Calculated properties

PET-OMAD-S (machine-learned potential) predicts that orthorhombic TaVMo (space group Imma) has a transverse wave speed cT in a polycrystalline solid of 2.349 km/s and a Debye temperature from elastic wave velocities of 315.2 K.

MACE-MPA-0 (machine-learned potential) predicts that monoclinic La₄IrRh₃Au₂ (space group Cm) has a transverse wave speed cT in a polycrystalline solid of 1.511 km/s and a Debye temperature from elastic wave velocities of 176.9 K.

MACE-MPA-0 (machine-learned potential) predicts that trigonal Ba₅Ta₂Nb₂O₁₅ (space group P3m1) has a transverse wave speed cT in a polycrystalline solid of 2.819 km/s and a Debye temperature from elastic wave velocities of 379.7 K.

PBEsol predicts that BiGaO3 (space group P21/c) has a transverse wave speed cT in a polycrystalline solid of 2.010 km/s and a Debye temperature from elastic wave velocities of 275.2 K.

PET-MAD-S 1.6 (machine-learned potential) predicts that Mg8HfZr3Pb4 (space group I4/mmm) has a transverse wave speed cT in a polycrystalline solid of 2.289 km/s and a Debye temperature from elastic wave velocities of 268.6 K.

MACE-MPA-0 (machine-learned potential) predicts that orthorhombic Rb₂MgZnAu₂Te₄ (space group C222) has a transverse wave speed cT in a polycrystalline solid of 0.962 km/s and a Debye temperature from elastic wave velocities of 98.00 K.

PET-OMat-S (machine-learned potential) gives monoclinic BaNiPtP₃ (space group P2₁/c) a transverse wave speed cT in a polycrystalline solid of 2.373 km/s and a Debye temperature from elastic wave velocities of 282.9 K.

PET-MAD-S 1.6 (machine-learned potential) predicts that trigonal BaSr₂Cd₆N₆ (space group P-31m) has a transverse wave speed cT in a polycrystalline solid of 2.671 km/s and a Debye temperature from elastic wave velocities of 343.9 K.

MACE-MPA-0 (machine-learned potential) gives triclinic NiIrCu₁₂ (space group P-1) a transverse wave speed cT in a polycrystalline solid of 2.296 km/s and a Debye temperature from elastic wave velocities of 333.8 K.

MACE-MPA-0 (machine-learned potential) predicts that triclinic Co₂Rh₄Ni₅ (space group P-1) has a transverse wave speed cT in a polycrystalline solid of 3.202 km/s and a Debye temperature from elastic wave velocities of 460.4 K.

PBEsol gives monoclinic Li₂BaSiSTe₃ (space group Cm) a transverse wave speed cT in a polycrystalline solid of 1.768 km/s and a Debye temperature from elastic wave velocities of 193.0 K.

r2SCAN gives Zr4Ta2Si3C2 (space group C2) a transverse wave speed cT in a polycrystalline solid of 2.692 km/s and a Debye temperature from elastic wave velocities of 348.6 K.

PBEsol predicts that Zn3TlInSe6 (space group R3) has a transverse wave speed cT in a polycrystalline solid of 1.863 km/s and a Debye temperature from elastic wave velocities of 211.2 K.

r2SCAN gives orthorhombic Na₂LiBa₃SbBi₂ (space group Amm2) a transverse wave speed cT in a polycrystalline solid of 1.857 km/s and a Debye temperature from elastic wave velocities of 185.8 K.

MACE-MPA-0 (machine-learned potential) predicts that ZnInAl10 (space group C2/m) has a transverse wave speed cT in a polycrystalline solid of 2.394 km/s and a Debye temperature from elastic wave velocities of 311.5 K.

PET-MAD-S 1.6 (machine-learned potential) gives Sc3InGa2Al4N10 (space group C2) a transverse wave speed cT in a polycrystalline solid of 4.314 km/s and a Debye temperature from elastic wave velocities of 622.8 K.

Stillinger-Weber (force field) gives Zn2CdHgTeSe3 (space group Cm) a transverse wave speed cT in a polycrystalline solid of 2.059 km/s and a Debye temperature from elastic wave velocities of 229.3 K.

r2SCAN predicts that monoclinic Nb₄Rh₄AsP₃ (space group Pm) has a transverse wave speed cT in a polycrystalline solid of 3.078 km/s and a Debye temperature from elastic wave velocities of 421.9 K.

PET-OMat-S+D3(BJ) (machine-learned potential) gives monoclinic Rb₆Na₂Au₄Bi₃Sb (space group Cm) a transverse wave speed cT in a polycrystalline solid of 1.021 km/s and a Debye temperature from elastic wave velocities of 104.7 K.

r2SCAN gives Nb2VNi (space group Ama2) a transverse wave speed cT in a polycrystalline solid of 3.231 km/s and a Debye temperature from elastic wave velocities of 435.8 K.

r2SCAN gives monoclinic Cs₂RbCr₃Se₆ (space group Cm) a transverse wave speed cT in a polycrystalline solid of 2.328 km/s and a Debye temperature from elastic wave velocities of 259.9 K.

PBEsol gives RbCaBrI2 (space group P21/m) a transverse wave speed cT in a polycrystalline solid of 1.207 km/s and a Debye temperature from elastic wave velocities of 116.4 K.

MACE-MPA-0 (machine-learned potential) predicts that orthorhombic SrCa₃Rh₂Ag₂N₂ (space group Fmmm) has a transverse wave speed cT in a polycrystalline solid of 2.368 km/s and a Debye temperature from elastic wave velocities of 288.9 K.

PET-OMat-S (machine-learned potential) gives tetragonal Pd₃RhNi₄As₂P₂ (space group I4mm) a transverse wave speed cT in a polycrystalline solid of 1.730 km/s and a Debye temperature from elastic wave velocities of 246.2 K.